First-principles data

Task: estimate the rev-vdW-DF2 result for HCl on Al/Ru-terminated RuAl(110).
Answer: shortest interfacial Cl–Ru bond, adsorbate Cl to surface Ru 2.58 Å and Cl–H bond length in the adsorbate 1.30 Å